| Compound | System | Functional | Remark | Result |
|---|---|---|---|---|
| vacuum-separated HfO$_2$ (001) slab containing 6 cation planes and constructed from the non-centrosymmetric orthorhombic structure (space group Pca2_1) | polar axis c, with 2 × (OH⁻ added on the positive face and H⁺ added on the negative face) per 26 Å² cell, faces named by its polarization as cut | r2SCAN+rVV10 | not checked against measurements; the film left that phase as it relaxed, and what it became depends on the search; sensitive to the arrangement of H; the k-mesh can miss a band edge | ionization potential E$_{vac}$ − E$_{VBM}$ at the positively polarized surface 6.72 eV; E$_{vac}$ − E$_{VBM}$ at the negative polar surface 6.72 eV; depth of the conduction band minimum below the vacuum level of the positive polar face 2.18 eV; P− surface electron affinity 2.19 eV; calculated E$_{gap}$ (counting any surface states) 4.54 eV |
| vacuum-separated Hf$_{0.5}$Zr$_{0.5}$O$_2$ (111) slab containing 2 cation planes and constructed from the non-centrosymmetric orthorhombic structure (space group Pca2_1) | spontaneous polarization along c, Hf/Zr/Hf/Zr plane sequence, 1 OH⁻/45 Å² added to the + face, 1 H⁺/45 Å² to the − face | HSE06 on r2SCAN+rVV10 geometries | this method missed its lab check; sensitive to the arrangement of H; the k-mesh can miss a band edge | ionization energy from the bulk VBM at the positive polar surface 7.70 eV; E$_{vac}$ − E$_{VBM}$(bulk) at the negative polar surface 7.28 eV |
| vacuum-separated ZrO$_2$ (100) slab containing 8 cation planes and constructed from the non-centrosymmetric orthorhombic structure (space group Pca2_1) | bulk P ∥ c, clean slab | r2SCAN+rVV10 | not checked against measurements; the k-mesh can miss a band edge | IP (average of both sides) 7.58 eV; E$_{ea}$ averaged over the two sides 3.57 eV; calculated E$_{gap}$ (counting any surface states) 4.01 eV |
| free-standing β-Ga$_2$O$_3$ (100) slab (C2/m phase) with 6 cation layers | Miller indices refer to a 12.2 × 3.0 × 5.8 Å cell, 2×1 supercell, clean surfaces | r2SCAN+rVV10 | not checked against measurements; the k-mesh can miss a band edge | IP (average of both sides) 7.34 eV; E$_{ea}$ averaged over the two sides 4.44 eV; calculated E$_{gap}$ (counting any surface states) 2.90 eV |
| a free-standing (110) film of 4 cation layers cut from rutile (P42/mnm) GeO2 | in-plane lattice relaxed, with areas as cut, bare | one-shot HSE06 on r2SCAN+rVV10 orbitals and geometries | this method missed its lab check; the k-mesh can miss a band edge | depth of the bulk valence band maximum below the average of the two surface vacuum levels 9.48 eV |
| a free-standing (110) film of 4 cation layers cut from rutile (P42/mnm) TiO2 | 2×1 cell, with 2 × (O replaced by NH) on each face per 38 Å² cell | HSE06 on r2SCAN+rVV10 geometries | not checked against measurements; sensitive to the arrangement of H; the k-mesh can miss a band edge | IP (average of both sides) 6.41 eV; E$_{ea}$ averaged over the two sides 3.14 eV; calculated E$_{gap}$ (counting any surface states) 3.27 eV |
| unsupported w-ZnO(0001) film (P6_3mc, 3 cation layers) | 2×2 cell, with 1 × (O²⁻ added on the positive face and O²⁻ taken off on the negative face) per 36 Å² cell | r2SCAN+rVV10 | the same calculation in HSE06 missed its lab check; the k-mesh can miss a band edge | ionization energy from the bulk VBM at the positive polar surface 6.68 eV; E$_{vac}$ − E$_{VBM}$(bulk) at the negative polar surface 6.83 eV |